According to r²SCAN + spin-orbit coupling + a Boltzmann size-effect model, CsCl-type AlRu (orientation-averaged, single crystal, diffuse surface scattering (p = 0)) (remark: not checked against measurements; its bulk resistivity comes from a calculation that missed its lab check) has a line resistivity at 295 K (5 nm CD, aspect ratio 1) of 18.6 μΩ cm, a line resistivity at 295 K (10 nm CD, aspect ratio 1) of 12.7 μΩ cm, a line resistivity at 295 K (20 nm CD, aspect ratio 1) of 9.67 μΩ cm and a line resistivity at 295 K (50 nm CD, aspect ratio 1) of 7.96 μΩ cm.